Calculated properties

ordered Al₀.₅Ga₀.₅P in P3m1 / LDA / V/N 19.9 Å³/atom
TiMo₂Si₆ in C222 / PBE / V/N 13.7 Å³/atom
CSiO₄ in Imm2 / r2SCAN / V/N 12.3 Å³/atom
CdBe4Se5 in I-4m2 / PBEsol / V/N 18.9 Å³/atom
SnCdS2 in P4/mmm / r²SCAN+rVV10 / V/N 21.9 Å³/atom
FePtPdNi in Pmmm, uniaxial [010] strain of +2% / PBEsol / V/N 13.2 Å³/atom
SiPb in P63/mmc / PET-OMAD-S (machine-learned potential) / V/N 24.7 Å³/atom
AsTaTe₄ in Cmmm, at p = 1 GPa / PBE / V/N 30.6 Å³/atom